Calculations on hexagonal SrAgBi [P6₃/mmc, #194] with r²SCAN+rVV10 yield a heat of formation of -0.71 eV per atom.
Calculations on rhombohedral RbAuF₂ [R3̄m, #166] with r²SCAN, of the electrons alone, at long wavelengths yield a refractive index of 1.541 and a linear birefringence of 0.022.
With a learned potential, which relaxed it where DFT didn't, we obtain for hexagonal LaPd₆B₃ [P6̄m2, #187] an equilibrium volume predicted by a machine-learned interatomic potential of 15.50 Å3/atom, a formation energy from geometry optimization with a machine learning interatomic potential alone of -0.359 eV per atom and an energy relative to competing phases after MLIP-only relaxation of 159 meV atom⁻¹.
With DFT-r2SCAN, we obtain for orthorhombic BaP₂O₆ [P2₁2₁2₁, #19] an electronic contribution to the dielectric constant from r2SCAN of 2.66.
Calculations on tetragonal Nb₂O₅ [I4̄, #82] with DFT-r2SCAN yield a heat of formation of -2.88 eV per atom. In the lab, Nb2O5 (phase not stated) shows a formation enthalpy of -455.2 kcal/mol, or -2.82 eV/atom (298 K, combustion calorimetry).
With r²SCAN+rVV10, we obtain for rock-salt YbTe a heat of formation of -1.84 eV per atom.
With an optimally tuned hybrid (PBE-based, with a spin-orbit correction), we obtain for hexagonal Rb₆HgSe₄ [P6₃mc, #186] an excess of the minimum direct energy gap over E_g as predicted by the optimally tuned hybrid of 0.00 eV.
With DFT-r2SCAN, we obtain for tetragonal Mn₂FeH₂ [I4/mmm, #139] a largest atomic magnetic moment of 2.85 μ_B, a magnetisation μ_0M of 0.00 T, a Fermi-level spin polarization magnitude of 0.0 % and a FM stabilisation energy against the most favourable competing order of -8 meV per magnetic atom.
Calculations on tetragonal Nb₄CoCu [P4/mcc, #124] with DFT-r2SCAN yield a formation energy ΔE_cp relative to the most competing phases of 45 meV atom⁻¹ and a DOS at the Fermi level of 1.13 per eV per atom.
Calculations on orthorhombic NaLaGeSe₄ [Ama2, #40] with DFT-r2SCAN yield a crystal density of 4.83 g cm⁻³, a formation energy ΔE_cp relative to the most competing phases of -7 meV atom⁻¹ and an atomization energy per atom of 4.03 eV per atom.
With r²SCAN with independent particles and HSE06's gap, where absorption reaches 1 per μm, we obtain for orthorhombic NaLi₂H₃ [Immm, #71] (gap: HSE06, wavelength: 589, thickness: 500) (remark: by direct transitions alone, 0.96 eV above the indirect gap) a photon energy at α = 1 × 10⁴ cm⁻¹ of 4.40 eV.
Calculations on LiScSe2 [R-3m] with r²SCAN+rVV10 yield a crystal density of 4.29 g cm⁻³, a formation energy ΔE_cp relative to the most competing phases of -70 meV atom⁻¹ and an atomization energy per atom of 4.65 eV per atom.